SrPbMgH6 [No. 156], using the BaSrMgH6 cell parameters by N12 => bulk modulus B 22 GPa
Ag2CuAu2 [I4mm] by AM05 (remark: doubtful) => average DOS within approximately ±0.2 eV of the Fermi level 0.255 states/eV per atom
HfTa2N [P4/nmm] by r²SCAN => E_f -0.9 eV/atom
Na2AuGaF6 [No. 12], -1% (100) biaxial strain by GGA-PBEsol (remark: doubtful) => harmonic mean of the directional hole effective masses 4.643 m0